1. oxygen vacancy defect in an amorphous HfO$_{2}$ capacitor with top and bottom TiN(001) electrodes and 5.2 more oxygen atoms per nm², N = 8.6×10¹³ cm⁻², a-HfO$_{2}$ site coordinated to 4 Hf, 7.8 Å from the electrode's outermost plane at interface 1: r2SCAN meta-GGA (remark: one site in one model; the defect moves or rebonds away from this site; includes another atom's leaving its site) defect charge state q at the Fermi level of the electrode 2 e, number of electrons transferred from the defect to the electrode (Bader) 0.63, shortest Hf-Hf distance across the vacancy 3.38 Å